{"formula": "hydrogen interstitial near the interface between monoclinic HfO2(001) and amorphous SiO2", "case": "4.7 Å beyond interface 1 into m-HfO2, bonded neighbors 1 O at defect charge +1 and 3 Hf at defect charge -1", "xc": "DFT-HSE06", "remark": "one site in one model; a metastable level; the H stays a proton, with its electrons on the stack's own atoms; this method missed its lab check; includes rebonding", "vertical level above valence band of monoclinic HfO2 (charge -1 to 0) [eV]": 0.96, "relaxation energy after the vertical transition (charge -1 to 0) [eV]": 1.78, "mass-weighted displacement ΔQ between the charge states (0/-1) [amu^½ Å]": 6.7}